Computed values

amorphous InGaZnO4, O atom (neighbours Ga at 1.85 Å (which has 4 O), Ga at 1.89 Å (4 O), In at 2.15 Å (6 O); 2.51 Å from the defect) at an O vacancy (charge +2; the missing O was bonded to 2 Ga and 1 Zn; nearest metals Zn at 1.6 Å, Ga at 2.3 Å, Ga at 2.3 Å, Ga at 2.6 Å and Ga at 3.2 Å), spectral broadening 1 eV, measured ZnO peak used as the energy calibration standard; r2SCAN with half a core hole (remark: not checked against measurements; a learned potential made the glass); peak cross-section of the O K-edge absorption (1st of 2 peaks) 1.44 Mb; peak cross-section of the O K-edge absorption (2nd of 2 peaks) 0.84 Mb